Computed values

## InGeF<sub>3</sub> (space group P2<sub>1</sub>/m)
r2SCAN+rVV10 results
modulus of the germanium nuclear quadrupole coupling e²Qq/h: 91.3 MHz
maximum germanium nuclear quadrupole resonance (NQR) frequency: 15.2 MHz

## CaBiIn2O6 (space group R3)
DFT (r2SCAN) results
modulus of the bismuth nuclear quadrupole coupling e²Qq/h: 33.6 MHz
maximum bismuth nuclear quadrupole resonance (NQR) frequency: 5.59 MHz